Simulation summary

| formula | symmetry | case | method | hole mobility calculated with full matrix elements [cm²/Vs] |
|---|---|---|---|---|
| BAs | P63mc | carriers: holes | full matrix elements in PBEsol, on HSE06's bands | 3700 |
| tetragonal Hg2GeSe4 | I-4, no. 82 | carriers: holes | full matrix elements in PBEsol, on HSE06's bands | 65 |